crystal	case	theory	HOMO energy [eV]	LUMO energy (may be a diffuse state) [eV]	continuum solvation energy [kJ/mol]	dipole moment (about the center of mass) [D]
[FeI(H2O)5]⁺(aq)	octahedral, quintet	ωB97M-V/SMD//B3LYP-D4 with no outer waters	-8.401	0.402	-367.5	18.01
aqueous [Au(C2O4)2]⁻	square planar, singlet, ligand bound by 4 carboxyl O; ligand, in any protonation state: oxalate	ωB97M-V/SMD//B3LYP-D4 with no outer waters	-10.531	-1.559	-199.3	0.03
Ge(C6H4O2)2(OH)(H2O)⁻ (aq)	octahedral, singlet, ligand bound by 4 phenolic O; ligand, in any protonation state: catecholate	ωB97M-V/SMD//B3LYP-D4 with no outer waters	-7.733	0.783	-259.3	5.51
aqueous [Hf(C2O4)3(H2O)2]²⁻	square antiprismatic, singlet, ligand bound by 6 carboxyl O; ligand, in any protonation state: oxalate	ωB97M-V/SMD//B3LYP-D4 with no outer waters	-9.878	0.667	-779.3	18.66